{"formula": "Sr4Ag4Te3SBr4", "sg": "I4mm", "xc": "DFT (LDA)", "remark": "doubtful: it includes the strain energy of another functional's geometry", "energy of mixing from SrAgTeBr and SrAgSBr in the P4/nmm structure [meV/atom]": -2.455}
{"formula": "Sr2Ag2TeSBr2", "sg": "Imma", "xc": "hybrid DFT (HSE06)", "remark": "doubtful: the cell and its end members may not have kept one structure", "energy of mixing from SrAgTeBr and SrAgSBr in the P4/nmm structure [meV/atom]": 11.46}